| formula | symmetry | system | functional | remark | result |
|---|---|---|---|---|---|
| dolomite-type BaB$_{2}$SnO$_{6}$ | - | point defect Bi$_{\mathrm{Sn}}$, 1 of 4 replaced | mBJ | - | net magnetic moment of the simulation cell (spin only) 1 Bohr magnetons; maximum local spin moment 0.146 Bohr magnetons |
| wolframite-type ScTaO$_{4}$ | - | point defect Ir$_{\mathrm{Ta}}$, 25% Ir-doped | OFR2 | - | net magnetic moment of the simulation cell (spin only) 1.999 Bohr magnetons; maximum local spin moment 1.046 Bohr magnetons |
| alpha-As$_{2}$Te$_{3}$ | C2/m | point defect Cr$_{\mathrm{Te}}$ (site 3 of 3), 1 of 18 replaced | rVV10 | doubtful: the moment doesn't fit the electron count, so bands are partly filled on this k-mesh | net magnetic moment of the simulation cell (spin only) 3.196 Bohr magnetons; maximum local spin moment 3.140 Bohr magnetons |
| ilmenite-type MgTiO$_{3}$ | - | point defect Ru$_{\mathrm{Ti}}$, 1 of 14 replaced | r2SCAN | - | net magnetic moment of the simulation cell (spin only) 2 Bohr magnetons |
| Zn$_{2}$SnSi$_{2}$O$_{8}$ | C2/m | neutral point defect Zn$_{\mathrm{Si}}$, calculated in a cell of 26 atoms | r2SCAN+rVV10 | doubtful: the moment doesn't fit the electron count, so bands are partly filled on this k-mesh | net magnetic moment of the simulation cell (spin only) 1.5 Bohr magnetons; maximum local spin moment 0.267 Bohr magnetons |
| gamma-InSe | R3m | point defect Li$_{\mathrm{Se}}$ (site 1 of 2), 1 of 14 replaced | rVV10 | doubtful | net magnetic moment of the simulation cell (spin only) 0.111 Bohr magnetons; maximum local spin moment 0.008 Bohr magnetons |
| ZnTe | F-43m | Ge substituting for Te, 1 in 16 | PBEsol | doubtful | net magnetic moment of the simulation cell (spin only) 0.207 Bohr magnetons; maximum local spin moment 0.029 Bohr magnetons |
| CrPd14Te | P4/mmm | neutral Te-on-Pd antisite (site 1 of 5), 32-atom cell | HSE06 | doubtful | net magnetic moment of the simulation cell (spin only) 5.988 Bohr magnetons |
| SrMoO$_{4}$ | P2$_{1}$/c | vanadium-for-Mo substitution, 1 of 4 replaced | PBEsol | - | net magnetic moment of the simulation cell (spin only) 1 Bohr magnetons; maximum local spin moment 0.334 Bohr magnetons |
| VPt$_{3}$S$_{2}$Se$_{6}$ | - | point defect P$_{\mathrm{S}}$ (next to 3 Pt) in a sheet, 1 of 6 replaced | r2SCAN+D3(BJ) | - | net magnetic moment of the simulation cell (spin only) 2.007 Bohr magnetons; maximum local spin moment 1.271 Bohr magnetons |
| TiMnO$_{4}$ | I$\bar{4}$m2 | point defect Fe$_{\mathrm{Mn}}$, 1 of 5 replaced | PBEsol | - | net magnetic moment of the simulation cell (spin only) 16 Bohr magnetons; maximum local spin moment 2.836 Bohr magnetons |
| Cs$_{3}$H$_{2}$F | P$\bar{3}$m1 | neutral point defect v$_{\mathrm{Cs}}$ (next to 6 H), calculated in a cell of 24 atoms | MN15-L | - | net magnetic moment of the simulation cell (spin only) 1 Bohr magnetons; maximum local spin moment 0.079 Bohr magnetons |